DFT results

Formula; Symmetry; System; Method; Result
rhombohedral TlLaS2; R-3m; P2/m ordering, 50% unlike pairs; mTASK; computed E_g 3.5 eV
orthorhombic Al6CuNiIr2; Amm2; at 10 GPa; r2SCAN; mean atomic volume 13 A^3/atom
orthorhombic SbGaS2Se; Cmc2_1; -; rev-vdW-DF2; "m_h* (harmonic average over directions) 1.148 mₑ; 50th-percentile optical transition energy 3.753 eV"
rhombohedral GeI3; R-3; -3% biaxial strain parallel to (10-10); HSE06+D3; computed E_g 2.8 eV